Simulation summary

tetragonal ZnBeSi2As4 (space group I-4) | PBEsol | ΔHf: -0.2 eV per atom
tetragonal SrAuZn3 (space group I4mm) | r2SCAN+SOC | ΔHf: -0.4 eV per atom
orthorhombic V2N (divanadium nitride) (space group Pnnm) | BLYP (remark: doubtful: it includes the strain energy of another functional's geometry) | ΔHf: -0.9 eV per atom [measured: V2N (P-31m): formation enthalpy -264.5 kJ/mol (298 K)]
tetragonal Ta7Ir (space group I4/mmm) | r2SCAN+rVV10 | ΔHf: -0.2 eV per atom
A15 V3As (space group Pm-3n) | HSE06 | ΔHf: -0.6 eV per atom
cubic InGa3Sb4 (space group P-43m) | PBEsol | ΔHf: -0.1 eV per atom
orthorhombic Ag2CdSiS2Te2 (space group Fmm2) | r2SCAN | ΔHf: -0.4 eV per atom
trigonal MgYCu2Si2 (space group P-3m1) | PET-OMat-S (machine-learned potential) | ΔHf: -0.5 eV per atom